Computed values

Compound, Symmetry, Method, Volume [Å³ per atom]
Mg8RhAu2, C2/m, DFT (r2SCAN), 19.0
FeGeOSe, Pca2_1, r2SCAN+rVV10, 18.2
ZrNi2Ga4, Pnma, DFT (r2SCAN), 14.7
NbNi, R-3m, DFT (r2SCAN), 14.0
Ca2MnTa2O8, C2/c, r2SCAN+U, 12.6
Na2Li3CuO4, C2/m, DFT (r2SCAN), 10.9
TiV5C4, C2/m, DFT (r2SCAN), 10.5
NiCu5, Cmmm, DFT (r2SCAN), 11.2
SrVP, P4/nmm, r2SCAN+rVV10, 23.7
Rb8Au5Cl, I-4, DFT (r2SCAN), 38.8
Fr2SiP2, Ibam, r2SCAN+rVV10, 33.9
LaYC, Pmmn, r2SCAN+rVV10, 25.4
Sr2Pt6GeSi, C2/m, DFT (r2SCAN), 20.5
Na3Li3CoF8, C2/m, r2SCAN+U, 10.9
Ta4Co5As5, I-4, DFT (r2SCAN), 15.8
VW, P21/m, DFT (r2SCAN), 14.6